Computed values

ordered In0.5Al0.5N in Pca21, No. 29 by r²SCAN -> volume per atom 12.7 Å^3/atom
HfMnZn2 in Fm-3m, No. 225 by r²SCAN -> volume per atom 15.8 Å^3/atom